DFT-PBE predicts that Y$_{2}$Si$_{3}$O$_{9}$ in P6$_{3}$/mcm (lattice parameters set to La$_{2}$Si$_{3}$O$_{9}$ values) has a hole effective mass (harmonic mean over directions) of 3.008 mₑ.
In the lab, MnNiO3 (R-3) shows an ordered moment of 2.2 μB (for Mn, neutron diffraction). PBE+U gives ilmenite-type MnNiO3 in R-3 a hole effective mass (harmonic mean over directions) of 1.335 mₑ and a maximum spin magnetic moment on a single atom of 2.925 μ_B.